We ran r2SCAN meta-GGA on the (1 0 0) orthorhombic ordered Sc₀.₂₅Al₀.₇₅N surface (Amm2) and found that its surface energy is 1.9 J/m².